Computed values

## InAl3P2SbAs (space group Cm, monoclinic)
DFT-LDA results
remark: doubtful: it includes the strain energy of another functional's geometry
E_mix (ref. InAl3P2Sb2 and InAl3P2As2, both Cmm2): 10.76 meV per atom